Calculated properties

1. ZnWO3 (C2/c, monoclinic): r2SCAN+U highest magnetic moment on any atom 0.96 μ_B, magnetisation μ0M 0.00 T, ferromagnetic stabilization energy relative to the lowest competing magnetic order -9 meV per magnetic atom
2. CuBeO2 (P4_2/mmc, tetragonal): r2SCANh highest magnetic moment on any atom 0.68 μ_B, magnetisation μ0M 0.00 T, ferromagnetic stabilization energy relative to the lowest competing magnetic order -8 meV per magnetic atom
3. Cu2ZrGeO6 (P1, triclinic): r2SCAN highest magnetic moment on any atom 0.67 μ_B, magnetisation μ0M 0.00 T, ferromagnetic stabilization energy relative to the lowest competing magnetic order -10 meV per magnetic atom
4. Fe2Al (P-3m1): r2SCAN+rVV10 highest magnetic moment on any atom 2.69 μ_B, magnetisation μ0M 1.51 T, spin polarization ratio at the Fermi energy (absolute value) 60 %, ferromagnetic stabilization energy relative to the lowest competing magnetic order 38.2 meV per magnetic atom
5. CsLiFe2Se4 (Pma2, orthorhombic): r2SCAN highest magnetic moment on any atom 3.47 μ_B, magnetisation μ0M 0.00 T, ferromagnetic stabilization energy relative to the lowest competing magnetic order -427.7 meV per magnetic atom
6. V2Rh5Ga2Al (R-3m, rhombohedral): r2SCAN highest magnetic moment on any atom 1.64 μ_B, magnetisation μ0M 0.00 T, spin polarization ratio at the Fermi energy (absolute value) 0.00 %, ferromagnetic stabilization energy relative to the lowest competing magnetic order -21 meV per magnetic atom
7. Cu4(SO4)Se (P-1, triclinic): r2SCAN+rVV10 highest magnetic moment on any atom 0.72 μ_B, magnetisation μ0M 0.00 T, spin polarization ratio at the Fermi energy (absolute value) 0.00 %, ferromagnetic stabilization energy relative to the lowest competing magnetic order -11 meV per magnetic atom
8. Cu2Ni2O5 (C2/m, monoclinic): r2SCAN+U highest magnetic moment on any atom 1.57 μ_B, ferromagnetic stabilization energy relative to the lowest competing magnetic order -181 meV per magnetic atom
9. FeB7 (Imm2, orthorhombic): r2SCAN highest magnetic moment on any atom 2.85 μ_B, magnetisation μ0M 0.00 T, spin polarization ratio at the Fermi energy (absolute value) 0.00 %, ferromagnetic stabilization energy relative to the lowest competing magnetic order -139 meV per magnetic atom
10. NbCr4Al8 (I4/mmm, tetragonal): r2SCAN highest magnetic moment on any atom 2.54 μ_B, magnetisation μ0M 0.00 T, spin polarization ratio at the Fermi energy (absolute value) 0.00 %, ferromagnetic stabilization energy relative to the lowest competing magnetic order -229 meV per magnetic atom
11. Ca2VO4 (Cmce, orthorhombic): r2SCAN+U (remark: the magnetic order is undecided) highest magnetic moment on any atom 0.76 μ_B, magnetisation μ0M 0.00 T, ferromagnetic stabilization energy relative to the lowest competing magnetic order -1 meV per magnetic atom
12. ScCr2Co (Cm, monoclinic): r2SCAN (remark: the magnetic order is undecided) highest magnetic moment on any atom 2.65 μ_B, magnetisation μ0M 0.00 T, spin polarization ratio at the Fermi energy (absolute value) 0.00 %, ferromagnetic stabilization energy relative to the lowest competing magnetic order -151 meV per magnetic atom
13. MnPt2 (P4/mmm): r2SCAN highest magnetic moment on any atom 3.95 μ_B, magnetisation μ0M 0.00 T, spin polarization ratio at the Fermi energy (absolute value) 0.00 %, ferromagnetic stabilization energy relative to the lowest competing magnetic order -235 meV per magnetic atom
14. Ca2YP (P4/nmm, tetragonal): r2SCAN highest magnetic moment on any atom 0.05 μ_B, magnetisation μ0M 0.04 T, spin polarization ratio at the Fermi energy (absolute value) 15 %
15. LiCoBr2F (C2/m, monoclinic): r2SCAN+U (remark: the magnetic order is undecided) highest magnetic moment on any atom 2.67 μ_B, magnetisation μ0M 0.04 T, ferromagnetic stabilization energy relative to the lowest competing magnetic order 0.0 meV per magnetic atom
16. Cu2PdGeO5 (P2/m, monoclinic): r2SCAN highest magnetic moment on any atom 0.57 μ_B, magnetisation μ0M 0.00 T, spin polarization ratio at the Fermi energy (absolute value) 0.00 %, ferromagnetic stabilization energy relative to the lowest competing magnetic order -15.9 meV per magnetic atom
17. LiMgZnCoMn2O8 (P4_3, tetragonal): r2SCAN+U (remark: the magnetic order is undecided) highest magnetic moment on any atom 2.59 μ_B, magnetisation μ0M 0.51 T, ferromagnetic stabilization energy relative to the lowest competing magnetic order 0.0 meV per magnetic atom
18. Nb2OTe2 (P2_1/m, monoclinic): r2SCAN+rVV10 (remark: the magnetic order is undecided) highest magnetic moment on any atom 0.09 μ_B, magnetisation μ0M 0.01 T, spin polarization ratio at the Fermi energy (absolute value) 27 %, ferromagnetic stabilization energy relative to the lowest competing magnetic order 4 meV per magnetic atom
19. Ir2MoO7 (P-1, triclinic): r2SCAN+rVV10 highest magnetic moment on any atom 0.21 μ_B, magnetisation μ0M 0.09 T, spin polarization ratio at the Fermi energy (absolute value) 28 %, ferromagnetic stabilization energy relative to the lowest competing magnetic order 13 meV per magnetic atom
20. SrTiCu (Imma): r2SCAN highest magnetic moment on any atom 0.95 μ_B, magnetisation μ0M 0.00 T, spin polarization ratio at the Fermi energy (absolute value) 0.00 %, ferromagnetic stabilization energy relative to the lowest competing magnetic order -61 meV per magnetic atom
21. V4MnFe3 (P4/mmm, tetragonal): r2SCAN highest magnetic moment on any atom 2.87 μ_B, magnetisation μ0M 0.62 T, spin polarization ratio at the Fermi energy (absolute value) 1 %
22. Zn2CrS4 (Cm): r2SCAN+rVV10 (remark: the magnetic order is undecided) highest magnetic moment on any atom 2.79 μ_B, magnetisation μ0M 0.26 T, spin polarization ratio at the Fermi energy (absolute value) 100 %, ferromagnetic stabilization energy relative to the lowest competing magnetic order 0.0 meV per magnetic atom
23. Ti4CrMnInSb (Pmm2, orthorhombic): r2SCAN highest magnetic moment on any atom 3.41 μ_B, magnetisation μ0M 0.07 T, spin polarization ratio at the Fermi energy (absolute value) 54 %
24. Bi2Co2O5 (Pc, monoclinic): r2SCAN+U+rVV10 highest magnetic moment on any atom 2.56 μ_B, magnetisation μ0M 0.00 T, ferromagnetic stabilization energy relative to the lowest competing magnetic order -9 meV per magnetic atom
25. Sc3N (P-3m1, trigonal): r2SCAN (remark: the magnetic order is undecided) highest magnetic moment on any atom 0.56 μ_B, magnetisation μ0M 0.11 T, spin polarization ratio at the Fermi energy (absolute value) 31 %, ferromagnetic stabilization energy relative to the lowest competing magnetic order -3 meV per magnetic atom
26. La2ZnNiS5 (Pnma, orthorhombic): r2SCAN+rVV10 highest magnetic moment on any atom 1.36 μ_B, magnetisation μ0M 0.00 T, ferromagnetic stabilization energy relative to the lowest competing magnetic order -34 meV per magnetic atom
27. AgCuSF6 (P1, triclinic): r2SCAN+rVV10 highest magnetic moment on any atom 0.77 μ_B, magnetisation μ0M 0.02 T, spin polarization ratio at the Fermi energy (absolute value) 64 %, ferromagnetic stabilization energy relative to the lowest competing magnetic order -22 meV per magnetic atom
28. manganese(II) metasilicate clinopyroxene: r2SCAN+U highest magnetic moment on any atom 4.23 μ_B, magnetisation μ0M 0.00 T, ferromagnetic stabilization energy relative to the lowest competing magnetic order -15 meV per magnetic atom
29. YMnTe3 (C2/m, monoclinic): r2SCAN+rVV10 (remark: the magnetic order is undecided) highest magnetic moment on any atom 4.24 μ_B, magnetisation μ0M 0.00 T, spin polarization ratio at the Fermi energy (absolute value) 0.00 %, ferromagnetic stabilization energy relative to the lowest competing magnetic order -10 meV per magnetic atom
30. Y3VAl12C12 (P-3m1, trigonal): r2SCAN highest magnetic moment on any atom 1.48 μ_B, magnetisation μ0M 0.00 T, ferromagnetic stabilization energy relative to the lowest competing magnetic order -94 meV per magnetic atom
31. CoGaTaS5 (P-3m1, trigonal): r2SCAN+rVV10 (remark: the magnetic order is undecided) highest magnetic moment on any atom 0.88 μ_B, magnetisation μ0M 0.10 T, spin polarization ratio at the Fermi energy (absolute value) 5 %, ferromagnetic stabilization energy relative to the lowest competing magnetic order 0.0 meV per magnetic atom
32. K2Fe8O13 (R-3m, rhombohedral): r2SCAN+U highest magnetic moment on any atom 3.95 μ_B, magnetisation μ0M 0.20 T, spin polarization ratio at the Fermi energy (absolute value) 100 %, ferromagnetic stabilization energy relative to the lowest competing magnetic order -226 meV per magnetic atom